r2SCAN gives tetragonal Ba₂CaMg₃Sn₄ [P4̄m2] an EFG Vzz (Ba) of 3.89 ×10²¹ V/m², a (Vxx − Vyy)/Vzz at the Ba site of 0.71, a Ba NQCC (absolute value) of 22.2 MHz, a maximum barium nuclear quadrupole resonance (NQR) frequency of 12.0 MHz, an EFG Vzz (Ca) of -0.69 ×10²¹ V/m² and a (Vxx − Vyy)/Vzz at the Ca site of 0.00.
r²SCAN+U+rVV10 gives monoclinic Br₄CrTl [C2/c] a me*[010] of 1.4 m₀, an electron effective mass perpendicular to the bc plane of 1.6 m₀ and an effective electron mass in the c direction of 3.3 m₀.
r²SCAN+rVV10 gives tetragonal La₂Sb [P4/nmm] (remark: metallic, and in good metals electrons carry most of the heat) a K/μ of 1.74, a longitudinal acoustic velocity of 3.77 km/s, a transverse sound velocity of 2.15 km/s, a Debye-averaged speed of sound of 2.39 km/s, a Debye characteristic temperature of 222 K and a κL,min of 0.44 W m-1 K-1.
r²SCAN+rVV10 shifted to the HSE06 gap gives monoclinic iron phosphorus trisulfide (FePS₃) [C2/m] an index of refraction at 589 nm for light polarized perpendicular to the ab-plane of 2.26, a RI at 589 nm (along b) of 2.75 and a na(589 nm) of 3.10.
r2SCAN predicts that cubic CuRhYZr [F4̄3m] has an absorptive part of the interband relative permittivity at 0.5 eV of 100, an absorptive part of the interband relative permittivity at 0.75 eV of 60, an absorptive part of the interband relative permittivity at 1 eV of 29, an absorptive part of the interband relative permittivity at 1.25 eV of 15, an absorptive part of the interband relative permittivity at 1.5 eV of 11 and an absorptive part of the interband relative permittivity at 2 eV of 12.
r2SCAN predicts that SrAgAuZn2 [Imm2] has an EFG Vzz (Sr) of 2.61 ×10²¹ V/m², a (Vxx − Vyy)/Vzz at the Sr site of 0.57, a Sr NQCC (absolute value) of 19.3 MHz, a maximum strontium nuclear quadrupole resonance (NQR) frequency of 3.13 MHz, an EFG Vzz (Ag) of -2.64 ×10²¹ V/m² and a (Vxx − Vyy)/Vzz at the Ag site of 0.36.
r2SCAN predicts that monoclinic MgRuZn₃ [P2/m] has a magnetic moment of 0.0 μB/atom.
r²SCAN+U predicts that monoclinic KMnO₁₂P₄ [C2/m] has a V/N of 15 Å³/atom.
r2SCAN predicts that monoclinic Ag₅Ba₄Pd₂ [P2/m] has an average atomic basin volume of barium from Bader analysis of 28.5 Å^3, an average atomic basin volume of palladium from Bader analysis of 27.3 Å^3 and an average atomic basin volume of silver from Bader analysis of 31.5 Å^3.
r2SCAN gives tetragonal InMg₂Rh₄Sc [P4/mmm] a bulk modulus B of 147 GPa.
r2SCAN predicts that tetragonal Ag₂Cs₃F₉Zn [P4/mmm] has an EFG Vzz (Ag) of -4.97 ×10²¹ V/m², a (Vxx − Vyy)/Vzz at the Ag site of 0.00, an EFG Vzz (Zn) of -4.35 ×10²¹ V/m², a (Vxx − Vyy)/Vzz at the Zn site of 0.00, a Zn NQCC (absolute value) of 12.8 MHz and a maximum zinc nuclear quadrupole resonance (NQR) frequency of 3.85 MHz.
r²SCAN+rVV10 gives hexagonal AgI₅Tl₃ [P6̄2c] an average Tl Bader charge of 0.61 e, an average Ag Bader charge of 0.39 e and an average I Bader charge of -0.44 e.
r²SCAN+rVV10 gives Tl4Ce3PuSe8 [R-3m] a formation energy per atom of -1.5 eV atom⁻¹.
r²SCAN+rVV10 gives monoclinic C₁₆H₁₇BrO₄ [P2₁] an average C Bader charge of 0.24 e, an average H Bader charge of 0.06 e, an average O Bader charge of -1.18 e and an average Br Bader charge of -0.09 e.
r²SCAN+U predicts that hexagonal Ba₃Fe₂O₉Ru [P6₃mc] has an average atomic basin volume of barium from Bader analysis of 21.5 Å^3, an average atomic basin volume of iron from Bader analysis of 7.5 Å^3, an average atomic basin volume of ruthenium from Bader analysis of 9.2 Å^3 and an average atomic basin volume of oxygen from Bader analysis of 12.5 Å^3.
r2SCAN predicts that monoclinic Ca₂Ni₂Sr [C2/c] has a Ca NQCC (absolute value) of 2.43 MHz, a maximum calcium nuclear quadrupole resonance (NQR) frequency of 0.481 MHz, an EFG Vzz (Ni) of -2.24 ×10²¹ V/m², a (Vxx − Vyy)/Vzz at the Ni site of 0.43, a Ni NQCC (absolute value) of 8.76 MHz and a maximum nickel nuclear quadrupole resonance (NQR) frequency of 4.51 MHz.
r²SCAN+U gives monoclinic MoNa₃O₆Sr₂ [C2/m] a Weiss constant θ of -6.3 K.
r²SCAN+rVV10 predicts that orthorhombic AsCl₂Cs₅Se₄ [Amm2] has a V/N of 41 Å³/atom.
r2SCAN gives La3Ru2Ga4 [C2/m] an EFG Vzz (Ru) of -5.65 ×10²¹ V/m², a (Vxx − Vyy)/Vzz at the Ru site of 0.57, a Ru NQCC (absolute value) of 62.8 MHz and a maximum ruthenium nuclear quadrupole resonance (NQR) frequency of 17.8 MHz.
r2SCAN gives ZrRh [Cmcm] a Fermi-level DOS projected onto Zr 4d orbitals (per eV per Zr atom) of 0.36 and a Fermi-level DOS projected onto Rh 4d orbitals (per eV per Rh atom) of 0.22.
r2SCAN gives monoclinic Li₄MgO₆Te [C2] a VB1–VB2 splitting of 0.02 eV.
r²SCAN+rVV10 gives tetragonal C₄H₁₂Cl₂CoN₂₀ [P4nc] an E_above_hull of 201 meV/atom, a cohesive energy of the solid of 4.26 eV atom⁻¹ and a density of 2.09 g/cm3.
r²SCAN+U predicts that tetragonal AsCrO₆Sn [P4₂nm] has a K/μ of 1.89, a longitudinal acoustic velocity of 7.96 km/s, a transverse sound velocity of 4.44 km/s, a Debye-averaged speed of sound of 4.94 km/s, a Debye characteristic temperature of 675 K and a κL,min of 2.0 W m-1 K-1.
r2SCAN predicts that orthorhombic AlGa₂NiPt₂Ti₃ [Amm2] has a D(EF) of 0.23 per eV per atom.